DFT results

Ti8C2N3 [C2/m, no. 12], -0.75% (001) biaxial strain
functional: r2SCAN
electronic DOS in a window of about ±0.4 eV centered on the Fermi energy: 0.499 states/eV per atom
energy difference ΔE with respect to the unstrained lattice: 1.860 meV/atom
mean in-plane normal stress in the tension-positive convention: -3.245 GPa